compound & space group & functional & remark & result \\
\hline
Ge$_{2}$NaO$_{6}$Sc pyroxene & - & an optimally tuned hybrid (PBE-based, with a spin-orbit correction) & - & excess of the minimum direct energy gap over E$_{g}$ as predicted by the optimally tuned hybrid 0.07 eV \\
AgInTe$_{4}$Zn$_{2}$ & I$\bar{4}$2m & an optimally tuned hybrid (PBE-based, with a spin-orbit correction) & - & excess of the minimum direct energy gap over E$_{g}$ as predicted by the optimally tuned hybrid 0.00 eV \\
CuITe$_{2}$ & P2$_{1}$/c & an optimally tuned hybrid (PBE-based, with a spin-orbit correction) & - & excess of the minimum direct energy gap over E$_{g}$ as predicted by the optimally tuned hybrid 0.05 eV \\
Al$_{2}$N$_{3}$Y & Cmc2$_{1}$ & an optimally tuned hybrid (PBE-based, with a spin-orbit correction) & - & excess of the minimum direct energy gap over E$_{g}$ as predicted by the optimally tuned hybrid 0.16 eV \\
NbAlCl8 & Cmcm, no. 63 & an optimally tuned hybrid (PBE-based, with a spin-orbit correction) & - & excess of the minimum direct energy gap over E$_{g}$ as predicted by the optimally tuned hybrid 0.03 eV \\
otavite (CdCO3) & R-3c & an optimally tuned hybrid (PBE-based, with a spin-orbit correction) & - & excess of the minimum direct energy gap over E$_{g}$ as predicted by the optimally tuned hybrid 0.82 eV \\
theta-Al$_{2}$O$_{3}$ & C2/m & an optimally tuned hybrid (PBE-based) & - & excess of the minimum direct energy gap over E$_{g}$ as predicted by the optimally tuned hybrid 0.31 eV; tuned short-range Hartree–Fock exchange fraction 36.8 %; spatial spread of the Wannier orbital on which the hybrid functional is tuned 0.85 Å² \\
BaO$_{2}$Zn & P3$_{1}$21 & an optimally tuned hybrid (PBE-based, with a spin-orbit correction) & - & excess of the minimum direct energy gap over E$_{g}$ as predicted by the optimally tuned hybrid 0.01 eV \\
In$_{2}$Se$_{4}$Te & I4/m & an optimally tuned hybrid (PBE-based, with a spin-orbit correction) & - & excess of the minimum direct energy gap over E$_{g}$ as predicted by the optimally tuned hybrid 0.09 eV \\
orthorhombic Se$_{2}$Si & - & an optimally tuned hybrid (PBE-based, with a spin-orbit correction) & - & excess of the minimum direct energy gap over E$_{g}$ as predicted by the optimally tuned hybrid 0.25 eV \\
tetragonal MoO$_{4}$Sr & - & an optimally tuned hybrid (PBE-based, with a spin-orbit correction) & - & excess of the minimum direct energy gap over E$_{g}$ as predicted by the optimally tuned hybrid 0.00 eV \\
MoO$_{4}$Sc & P$\bar{1}$ & an optimally tuned hybrid (PBE-based, with a spin-orbit correction) & - & excess of the minimum direct energy gap over E$_{g}$ as predicted by the optimally tuned hybrid 0.02 eV \\
Cu$_{2}$GeSe$_{4}$Sr & P3$_{1}$21 & an optimally tuned hybrid (PBE-based, with a spin-orbit correction) & - & excess of the minimum direct energy gap over E$_{g}$ as predicted by the optimally tuned hybrid 0.01 eV \\
Li$_{5}$O$_{5}$Sb & C2/m & an optimally tuned hybrid (PBE-based, with a spin-orbit correction) & - & excess of the minimum direct energy gap over E$_{g}$ as predicted by the optimally tuned hybrid 0.39 eV \\
RbTe$_{3}$YZn & Cmcm & an optimally tuned hybrid (PBE-based, with a spin-orbit correction) & - & excess of the minimum direct energy gap over E$_{g}$ as predicted by the optimally tuned hybrid 0.00 eV \\
BaCu2Te2 & Pnma & an optimally tuned hybrid (PBE-based, with a spin-orbit correction) & - & excess of the minimum direct energy gap over E$_{g}$ as predicted by the optimally tuned hybrid 0.00 eV \\
BrN$_{3}$Rb$_{2}$ & P4/mbm & an optimally tuned hybrid (PBE-based, with a spin-orbit correction) & - & excess of the minimum direct energy gap over E$_{g}$ as predicted by the optimally tuned hybrid 0.00 eV \\
Ga$_{2}$GeTe & I$\bar{4}$2d & an optimally tuned hybrid (PBE-based, with a spin-orbit correction) & - & excess of the minimum direct energy gap over E$_{g}$ as predicted by the optimally tuned hybrid 0.00 eV \\
HfSe3 & P21/m & an optimally tuned hybrid (PBE-based, with a spin-orbit correction) & - & excess of the minimum direct energy gap over E$_{g}$ as predicted by the optimally tuned hybrid 0.40 eV \\
Ag2ZnSnS4 & I-4 & an optimally tuned hybrid (PBE-based, with a spin-orbit correction) & - & excess of the minimum direct energy gap over E$_{g}$ as predicted by the optimally tuned hybrid 0.00 eV \\
InLa$_{3}$O$_{6}$ & Cmc2$_{1}$ & an optimally tuned hybrid (PBE-based, with a spin-orbit correction) & - & excess of the minimum direct energy gap over E$_{g}$ as predicted by the optimally tuned hybrid 0.15 eV \\
BeCd$_{3}$Te$_{4}$ & I$\bar{4}$2m & an optimally tuned hybrid (PBE-based, with a spin-orbit correction) & - & excess of the minimum direct energy gap over E$_{g}$ as predicted by the optimally tuned hybrid 0.00 eV \\
Ba$_{2}$CuO$_{4}$Sc & P4/mmm & an optimally tuned hybrid (PBE-based, with a spin-orbit correction) & - & excess of the minimum direct energy gap over E$_{g}$ as predicted by the optimally tuned hybrid 0.13 eV \\
TiSiO4 & F-43m & an optimally tuned hybrid (PBE-based) & - & excess of the minimum direct energy gap over E$_{g}$ as predicted by the optimally tuned hybrid 0.27 eV; tuned short-range Hartree–Fock exchange fraction 31.5 %; spatial spread of the Wannier orbital on which the hybrid functional is tuned 1.48 Å² \\
BaBi$_{2}$O$_{6}$ & P$\bar{3}$1m & an optimally tuned hybrid (PBE-based, with a spin-orbit correction) & - & excess of the minimum direct energy gap over E$_{g}$ as predicted by the optimally tuned hybrid 0.03 eV \\
Cu$_{2}$Nd$_{4}$O$_{7}$ & C2/m & an optimally tuned hybrid (PBE-based) & 4f levels left out & excess of the minimum direct energy gap over E$_{g}$ as predicted by the optimally tuned hybrid 0.29 eV; tuned short-range Hartree–Fock exchange fraction 29.6 %; spatial spread of the Wannier orbital on which the hybrid functional is tuned 0.53 Å² \\
perovskite NaSbO3 & Pnma & an optimally tuned hybrid (PBE-based, with a spin-orbit correction) & - & excess of the minimum direct energy gap over E$_{g}$ as predicted by the optimally tuned hybrid 0.00 eV \\